{"compound": "Si on Ga's site with added H near the interface of Al2O3 on Al0.25Ga0.75N(0001)", "system": "3.4 Å from the Al2O3/Ga-face Al0.25Ga0.75N(0001) interface (interface 1), on the Al0.25Ga0.75N side", "method": "DFT-r2SCAN", "remark": "one site in one model; shallow levels aren't counted; the passivant doesn't stay bonded at the defect", "q(EF = E_VBM), Al0.25Ga0.75N [e]": 2, "stable defect charge state at EF = EC of Al0.25Ga0.75N [e]": 0.00}
{"compound": "Al on Si's site near the interface of Si3N4 on the polar faces of Al0.25Ga0.75N", "system": "0.8 Å into the amorphous Si3N4 from interface 2, the N face, (000-1), of Al0.25Ga0.75N against Si3N4, at a site bonded to 4 N", "method": "DFT-HSE06", "remark": "one site in one model; shallow levels aren't counted", "q(EF = E_VBM), Al0.25Ga0.75N [e]": 0.00, "stable defect charge state at EF = EC of Al0.25Ga0.75N [e]": -1}
{"compound": "Se replacing a dangling-bond N atom whose three back-bonds go to Ga, near the SiO2/Al0.25Ga0.75N interface on the polar faces of Al0.25Ga0.75N", "system": "1.1 Å from the SiO2/N-face Al0.25Ga0.75N(000-1) interface (interface 2), on the Al0.25Ga0.75N side", "method": "DFT-r2SCAN", "remark": "one site in one model; shallow levels aren't counted; the defect moves or rebonds away from this site", "q(EF = E_VBM), Al0.25Ga0.75N [e]": 2, "stable defect charge state at EF = EC of Al0.25Ga0.75N [e]": 0.00}